Compound	Symmetry	System	Theory	Lowest optical phonon at the zone centre (negative if imaginary) [cm⁻¹]
O8SeSi3	C2, #5	-	MACE-MPA-0 (machine-learned potential)	30.70
2H-tungsten disulfide	P63/mmc, #194	-	DFT-LDA	31.40
AlN2Sc	P4/mmm, #123	-	GGA-PBE	137.2
GeSi5	Pmma, #51	at 4.5 gigapascals	GFN1-xTB (tight binding)	67.55
AgCu5Al2	R-3m	-	PET-OMAD-S (machine-learned potential)	65.11
InGaS2	R3m	on the lattice of InGaSe2	r2SCAN+rVV10	52.20
Hg4Ni	Im-3m, #229	-	r2SCAN meta-GGA	35.64
CN2SSr6	P4/mmm, #123	-	PET-OMAD-S (machine-learned potential)	-165.0